| Crystal | Space group | Case | Theory | Remark | Surface energy per unit area [J/m^2] |
|---|---|---|---|---|---|
| Dy4RuTe | Pnma | (100) surface | DFT (r2SCAN) | - | 0.88 |
| PdDy2Tb(031) slab | Pnma, no. 62 | - | DFT-PBEsol | - | 1.16 |
| Ga2Ti6N(10-10) slab | P-3m1, no. 164 | - | DFT (r2SCAN) | - | 1.89 |
| TlAsO2(110) slab | Pbcm, no. 57 | - | DFT (r2SCAN) | perhaps lowered by a distortion | 0.18 |